Calculated properties

Within r2SCAN, Co6GeB2 in Immm is found to have a maximum magnetic moment on an individual atom of 1.36 μB, a net magnetization of 0.98 T, a Fermi-level spin polarization magnitude of 41 % and a ferromagnetic stabilization energy relative to the lowest competing magnetic order of 14 meV per magnetic atom. Within r2SCAN+U, NaLiCa$_2$Mn$_2$V$_4$(PO$_4$)$_6$ in #12 is found to have a maximum magnetic moment on an individual atom of 4.16 μB, a net magnetization of 0.00 T and a ferromagnetic stabilization energy relative to the lowest competing magnetic order of -27 meV per magnetic atom. Within r2SCAN, cubic Laves phase NbCo$_2$ is found to have a maximum magnetic moment on an individual atom of 1.60 μB, a net magnetization of 1.00 T, a Fermi-level spin polarization magnitude of 5 % and a ferromagnetic stabilization energy relative to the lowest competing magnetic order of 66 meV per magnetic atom. Within r2SCAN, RbVO2 in R-3m is found to have a maximum magnetic moment on an individual atom of 1.54 μB, a net magnetization of 0.00 T and a ferromagnetic stabilization energy relative to the lowest competing magnetic order of -4 meV per magnetic atom.